DFT results

PW91 gives rutile MnF2 (space group P4_2/mnm, #136) (under biaxial strain of +3.6% in the (001) plane) (remark: not the ground state) a lowest optical phonon frequency at Γ (imaginary shown as negative) of 46.12 cm-1.
MACE-MPA-0 (machine-learned potential) predicts that NaMg (space group Pmmn) has a lowest optical phonon frequency at Γ (imaginary shown as negative) of 62.96 cm-1.
GGA-PBEsol predicts that TiWN (space group P3m1, #156) has a lowest optical phonon frequency at Γ (imaginary shown as negative) of 174.5 cm-1.
revPBE gives wurtzite SiGe (space group P63mc) (+3% biaxial strain in the (0001) plane) a lowest optical phonon frequency at Γ (imaginary shown as negative) of 63.43 cm-1.
MACE-MPA-0 (machine-learned potential) gives CuAlC2O6 (space group R-3, #148) (under biaxial strain of -1.5% in the (0001) plane) a lowest optical phonon frequency at Γ (imaginary shown as negative) of 95.05 cm-1.
GGA-PBEsol predicts that KSe (space group P-62m) has a lowest optical phonon frequency at Γ (imaginary shown as negative) of 42.49 cm-1.
MACE-MPA-0 (machine-learned potential) gives Al2InN3 (space group Cmc2_1, #36) (under biaxial strain of +3% in the (001) plane) a lowest optical phonon frequency at Γ (imaginary shown as negative) of 115.6 cm-1.
MACE-MPA-0 (machine-learned potential) predicts that Mg2SiGeO6 (space group R3, #146) has a lowest optical phonon frequency at Γ (imaginary shown as negative) of 202.1 cm-1.
PET-OMAD-S+D3(BJ) (machine-learned potential) predicts that GaAl2B3N6 (space group Amm2, #38) has a lowest optical phonon frequency at Γ (imaginary shown as negative) of -278.6 cm-1.
GGA-PBEsol predicts that CuAu-I GaAlAs2 (under biaxial strain of -1% in the (001) plane) has a lowest optical phonon frequency at Γ (imaginary shown as negative) of 79.51 cm-1.
EAM (force field) gives WMo (space group Cmme, #67) (under biaxial strain of +1.6% in the (001) plane) a lowest optical phonon frequency at Γ (imaginary shown as negative) of 105.5 cm-1.
SevenNet-0 (machine-learned potential) predicts that Ni4Au5Sn3 (space group P3m1, #156) (remark: doubtful: it relaxed to a cell whose proportions differ from the given one's by over 8%) has a lowest optical phonon frequency at Γ (imaginary shown as negative) of 22.43 cm-1.
GGA-PBEsol gives MgSrO4 (space group I422) a lowest optical phonon frequency at Γ (imaginary shown as negative) of -125.6 cm-1.
MACE-MPA-0 (machine-learned potential) predicts that La2InGaO6 (space group R3, #146) has a lowest optical phonon frequency at Γ (imaginary shown as negative) of 113.2 cm-1.
PET-OMat-S (machine-learned potential) predicts that MoSi2C3 (space group P3m1, #156) has a lowest optical phonon frequency at Γ (imaginary shown as negative) of 64.90 cm-1.
revPBE predicts that ZrO2 (space group Fm-3m, #225) (at the lattice parameters of CeO2) has a lowest optical phonon frequency at Γ (imaginary shown as negative) of -182.3 cm-1.
GGA-PBEsol predicts that BaAlSn (space group P-6m2, #187) (at the lattice parameters of BaAlGe) has a lowest optical phonon frequency at Γ (imaginary shown as negative) of -69.27 cm-1.
Tersoff (force field) predicts that Ge2Si (space group I-4m2, #119) has a lowest optical phonon frequency at Γ (imaginary shown as negative) of 136.6 cm-1.
MACE-MPA-0 (machine-learned potential) gives CdIn2SiO6 (space group I4/m) a lowest optical phonon frequency at Γ (imaginary shown as negative) of -274.7 cm-1.
MACE-MPA-0 (machine-learned potential) gives HfNbSi (space group Pnma, #62) a lowest optical phonon frequency at Γ (imaginary shown as negative) of 81.96 cm-1.
PET-OMat-S (machine-learned potential) predicts that half-Heusler DyPtBi has a lowest optical phonon frequency at Γ (imaginary shown as negative) of 109.8 cm-1.
GGA-PBEsol gives GeSi3 (space group R3m) a lowest optical phonon frequency at Γ (imaginary shown as negative) of 88.41 cm-1.
LDA gives MgBe2P2 (space group P-3m1) (-2.4% uniaxial strain along [11-20], other dimensions held) a lowest optical phonon frequency at Γ (imaginary shown as negative) of 164.2 cm-1, a mean clamped-ion dielectric constant of 9.716 and a long-wavelength index of refraction (isotropic average) of 3.117.
GGA-PBEsol gives LiLaGeP2 (space group Pmmm, #47) a lowest optical phonon frequency at Γ (imaginary shown as negative) of 91.62 cm-1.